Calculated properties

EtSH adsorbed on bare amorphous Al2O3, intact molecule, surface coverage 0.90 nm^-2 | HSE06-D3//r2SCAN+rVV10 (remark: not checked against measurements; one small patch, and a learned potential made the glass; at best metastable, as a reacted form is lower in r2SCAN+rVV10) | adsorption energy (negative if bound) -1.27 eV
interstitial H in amorphous In-Ga-Zn oxide (In:Ga:Zn = 3:2:1), 174-atom sample no. 1 | HISS + transition-state theory with r2SCAN prefactors (remark: a learned potential made the glass; the activation energy is too high, to judge by measurements) | log10 of the defect's diffusivity in cm²/s (charge +1, at 100 °C) -18.8 | log10 of the defect's diffusivity in cm²/s (charge +1, at 200 °C) -15.3 | log10 of the defect's diffusivity in cm²/s (charge +1, at 300 °C) -13.0 | log10 of the defect's diffusivity in cm²/s (charge +1, at 400 °C) -11.4
carbon (C) (#227), nearest-neighbor B(C)–C(i) pair, charge 0, spin 1/2, about Cs symmetry, nucleus: C with 4 C at 1.44 to 1.58 Å, 2.2 Å from the atom with the most spin, mean of 2 alike | r2SCAN on HSE06 geometries (remark: in a test radical the isotropic part was over 25% off the all-electron value) | isotropic ¹³C hyperfine coupling a 75.9 MHz | axial ¹³C hyperfine coupling b (A∥ = a + 2b) 6.44 MHz
gaseous SiHF2I, name: difluoroiodosilane | G0W0@ωB97X-D3(BJ)//ωB97X-D3(BJ) | binding energy of occupied level 1 (counted from the highest, with levels of like energy grouped) 10.7 eV | binding energy of occupied level 2 (counted from the highest, with levels of like energy grouped) 12.5 eV | binding energy of occupied level 3 (counted from the highest, with levels of like energy grouped) 15.0 eV | binding energy of occupied level 4 (counted from the highest, with levels of like energy grouped) 15.9 eV | binding energy of occupied level 5 (counted from the highest, with levels of like energy grouped) 16.3 eV | binding energy of occupied level 6 (counted from the highest, with levels of like energy grouped) 17.1 eV
alpha-gallium nitride, nearest-neighbor In(Ga)–Li(Ga) pair, charge -1, spin 1/2, about Cs symmetry, nucleus: N with 3 Ga at 1.94 Å and 1 Li at 2.36 Å, with the most spin | DD-PBE0 on HSE06 geometries | isotropic ¹⁴N hyperfine coupling a 26.5 MHz | axial ¹⁴N hyperfine coupling b (A∥ = a + 2b) 34.5 MHz | quadrupole coupling eQVzz/h of ¹⁴N 3.87 MHz | net spin on the atom (in its Voronoi cell) 0.732 electrons
boron nitride (BN), N recoil, h-BN structure, bonded to 3 B, 192-atom cell, 0 K, r2SCAN+rVV10 lattice parameters, PKA direction [1 -0.27 -0.73 -0.74] in four-index notation, 64° off-bond, 0.7 Å impact parameter on the B atom 4.0 Å ahead, individual trajectory, recoil energy 29.7 eV | r2SCAN molecular dynamics | kinetic energy of the struck atom (at 2.78 fs) 26.71 eV | kinetic energy of the struck atom (at 3.91 fs) 24.88 eV | kinetic energy of the struck atom (at 5.08 fs) 23.00 eV | kinetic energy of the struck atom (at 8.18 fs) 17.90 eV | kinetic energy of the struck atom (at 11.67 fs) 14.01 eV | kinetic energy of the struck atom (at 17.34 fs) 8.86 eV
aqueous conversion of [BaBr(H2O)7]⁺ (distorted dodecahedral, singlet) to [BaBr(H2O)6]⁺ (pentagonal bipyramidal, singlet), liquid water as the balancing species | PBE0-D3(BJ)/SMD//B3LYP-D4 with no outer waters (remark: not checked against measurements) | standard Gibbs energy change at 25 °C 7.5 kJ/mol
amorphous Ga-Zn oxide (Ga:Zn = 1:1), Ga atom (bonded to 4 O; 3.00 Å from the defect) (the higher in coupling of 2 such) at interstitial H (charge -1; as a hydroxyl; nearest metals Zn at 2.2 Å, Zn at 2.4 Å, Ga at 2.5 Å, Ga at 3.0 Å and Ga at 3.0 Å) | r2SCAN meta-GGA (remark: such values missed their lab check; a learned potential made the glass; metals trap two of the electrons; includes a lasting rearrangement of the glass) | quadrupole coupling C_Q of ⁷¹Ga 16.9 MHz | field-gradient asymmetry η 0.84
amorphous In-Ga oxide (In:Ga = 2:1), O atom (bonded to 1 In and 3 Ga; 3.35 Å from the defect) at interstitial H (charge -1; as H on metal; nearest metals In at 1.7 Å, In at 2.7 Å, In at 2.9 Å, In at 3.3 Å and In at 3.4 Å) | r2SCAN meta-GGA (remark: not checked against measurements; a learned potential made the glass; usually not the lowest form at this charge; includes a lasting rearrangement of the glass; without the cell's charged background, about 0.2 eV higher per unit of positive charge; with the core hole its sign may differ) | initial-state O 1s binding-energy shift (relative to its element's mean in the defect-free film) 0.74 eV | initial-state O 1s binding-energy shift (relative to the same atom without the defect) 0.02 eV
bare TiN(100), Cl atom (bonded to W, and to Ti of the surface; one of 4 alike) of intact adsorbed WCl5, coverage 0.86 per nm² | PBEsol ΔSCF on r2SCAN+rVV10 geometries (remark: its lab check passed, but had no case like this) | core-level Cl 2p3/2 binding energy (from the Fermi level, calibrated to one measured line) 199.01 eV
SiO2/4H-SiC stack with (0001) and (000-1) interfaces, C atom (bonded to 1 N at 1.58 Å and 3 Si at 1.90 to 2.04 Å; bonded to the added N; 1.3 Å into the 4H-SiC from the interface at the Si face (0001) of 4H-SiC) at a Si dangling bond (backed by three C) with N in place of the Si (charge 0; 1.1 Å into the 4H-SiC from the interface at the Si face (0001) of 4H-SiC) in a stack | HSE06 ΔSCF (remark: atoms' shifts narrowly missed their lab check; one small model of the interface) | core-level C 1s binding-energy shift (relative to the same atom without the defect) 1.42 eV
amorphous In2O3 (a-In2O3), O atom (bonded to 4 In at 2.10 to 2.24 Å), quenched, defect-free, sample ID 7 | r2SCAN meta-GGA (remark: such values missed their lab check; a learned potential made the glass) | quadrupole coupling C_Q of ¹⁷O 2.36 MHz | field-gradient asymmetry η 0.69
gas-phase reaction Hf(iBu)(OMe)3 → Hf(OMe)3 + iBu | a collision-limit estimate on ωB97M-V//PBE0-D3(BJ) (remark: not checked against measurements) | log10 of an upper bound on the high-pressure rate constant in s⁻¹ (200 °C) -13.5 | log10 of an upper bound on the high-pressure rate constant in s⁻¹ (300 °C) -7.5 | log10 of an upper bound on the high-pressure rate constant in s⁻¹ (400 °C) -3.2
w-aluminum nitride, Na(Al) defect, charge 0, spin 1, about Cs symmetry, nucleus: Al with 4 N at 1.87 to 1.89 Å, 1.89 Å from the atom with the most spin, mean of 2 alike | HSE06 hybrid DFT (remark: the isotropic part lacks core polarization) | principal ²⁷Al hyperfine value (smallest in size) -12.9 MHz | principal ²⁷Al hyperfine value (middle in size) -14.2 MHz | principal ²⁷Al hyperfine value (largest in size) -14.5 MHz
amorphous HfO2 on amorphous Al2O3, O atom (bonded to 4 Hf at 2.11 to 2.59 Å; 4.5 Å from the defect's centre; 3.4 Å into the amorphous HfO2 from the other interface) at an O vacancy (charge +1; spin moment 1 μB; 4.1 Å into the amorphous HfO2 from the interface) in a stack | HSE06 ΔSCF (remark: atoms' shifts narrowly missed their lab check; one small model of the interface; the mean of any spin-split line; includes a wider rearrangement of the stack) | core-level O 1s binding-energy shift (relative to the mean line inside the amorphous HfO2 without the defect) -0.09 eV
β-PbF2(111), ligand transfer F* + SiCl2(CH3)2 → Cl* + SiFCl(CH3)2, which hands Cl to a top Pb atom (originally bonded to 7 F), 1.35 nm² cell | RPBE//r2SCAN+rVV10 (remark: r2SCAN+rVV10 missed its lab check on barriers; a barrierless path may exist; a lower path may exist; a more strongly bound state lies off this path) | overall barrier (largest rise from any state to a later one, desorption included) 1.00 eV
gas-phase reaction TiBr4 + NH3 → TiBr3(NH2) + HBr | ωB97M-V//PBE0-D3(BJ) (remark: not checked against measurements) | Gibbs energy of reaction at 700 K and 1 bar 33 kJ/mol
(101) surface of α-cristobalite SiO2 bearing 2.4 trimethylsiloxy and 2.4 OH groups per square nanometer, O atom (in a molecule with no bond to the surface; bonded to C; accepting an H bond from O) of intact adsorbed butanal, adsorbed at a surface density of 0.61 × 10¹⁴ per cm² | r2SCAN on r2SCAN+rVV10 geometries (remark: one of several forms of this termination; at best metastable, as a reacted form is lower) | Bader charge of O (ground state) -1.17 e
Co(CH2CHCH2)(CO)3* → Co(CH2CHCH)(CO)3* + H* on Si-terminated CoSi2(111) with 8.1 H nm⁻² preadsorbed, simulation cell of 1.49 nm² in the surface plane | harmonic transition-state theory on r2SCAN+rVV10//rev-vdW-DF2 (remark: the same calculation in rev-vdW-DF2 missed its lab check on clean surfaces' barriers; the layer has a lower arrangement that the search missed; the barrier may be far too high, as the path may not begin at the reactant's lowest pose; may be too fast, as any rise to the separated fragments isn't counted) | log10 of the forward rate constant in s⁻¹ (200 °C) 7.0 | log10 of the forward rate constant in s⁻¹ (300 °C) 8.2 | log10 of the forward rate constant in s⁻¹ (400 °C) 9.1
solid Ti(C17H29)(C7H7) (C17H29 has SMILES CC(C)(C)c1cc(C(C)(C)C)[c-](C(C)(C)C)c1, C7H7 has SMILES C1=CC=C[CH-]C=C1), hypothetical molecular crystal built by substitution into the Zr analogue's structure, P21/c, 4 f.u. per primitive cell | r2SCAN-D4//rev-vdW-DF2 (remark: the same calculation in rev-vdW-DF2 missed its lab check on differences between like compounds) | static sublimation energy (no vibrations) 107.3 kJ/mol | sublimation enthalpy at 298 K (estimated as the static energy minus 2RT) 102.4 kJ/mol | D4 dispersion part of the static sublimation energy 79.9 kJ/mol
zinc-blende indium phosphide (#216), nearest-neighbor Cd(In)–P(In) pair, charge -1, atom: P with 3 In at 2.52 to 2.53 Å, 2.3 Å from the defect | r2SCAN meta-GGA | Bader charge of P (ground state) -0.74 e | change in the Bader charge of P (from the perfect crystal) 0.08 e
CCHCHCC on Al/Co-terminated CoAl(110) with 13.2 preadsorbed Al atoms/nm², simulation cell of 0.91 nm² in the surface plane | r2SCAN+rVV10//rev-vdW-DF2 (remark: the same calculation in rev-vdW-DF2 missed its lab check on clean surfaces; the slab's lower magnetic state isn't used) | formation energy (against CH4(g) and H2(g)) 7.48 eV
hafnium nitride (HfN) (#225), Cl(i) defect, lowest-energy site, kick-out configuration: Cl on N site with the N atom ejected, Cl coordinated by 4 N and 6 Hf, host N off lattice sites | r2SCAN meta-GGA (remark: rough, from a coarse k-mesh) | relaxation volume 23.5 Å³
all-amorphous Al2O3-on-InGaZnO4 stack, O atom (bonded to 1 H at 0.97 Å and 1 Sn at 1.96 Å with an angle of 109°; bonded to the added H and Sn; 1.1 Å into the amorphous InGaZnO4 from the interface) at Sn on Ga's site with added H (charge +2; 1.1 Å into the amorphous InGaZnO4 from the interface) in a stack | PBEsol ΔSCF on HSE06 geometries (remark: atoms' shifts narrowly missed their lab check; one small model of the interface; includes a wider rearrangement of the stack) | core-level O 1s binding-energy shift (relative to the same atom without the defect) 1.15 eV | initial-state part of the O 1s shift (relative to the same atom without the defect) 0.64 eV | final-state (screening) part of the O 1s shift (relative to the same atom without the defect) 0.51 eV